DFT results

Sn4Se3S5 [P3m1] by r2SCAN+rVV10 → bulk modulus 34 GPa
CdGeN2 [Pna21] by DFT-r2SCAN → volume 13 Å³/atom
CsBaSr$_2$Mg$_7$Al$_9$N$_{16}$ [P1] by DFT-r2SCAN → shear modulus 87 GPa, Young's modulus 212 GPa
LiDyO2 [Pnma] by r2SCAN+rVV10 → density 6.81 g/cm³, energy above competing phases -11 meV/atom
antifluorite K$_2$O, gap: G0W0 by G₀W₀@r2SCAN → calculated least direct gap by G0W0, before the exciton 4.24 eV
Mo$_6$ZnP [Pm$\bar{3}$], (221) surface plane by DFT-r2SCAN → surface energy 2.7 J/m2
ZrOsTe [F$\bar{4}$3m] by DFT-r2SCAN → density 10.73 g/cm³, energy above competing phases 196 meV/atom, cohesive energy 5.91 eV/atom
Fe$_5$CoGa$_2$ [Pbam] by DFT-r2SCAN → formation energy -0.1 eV/atom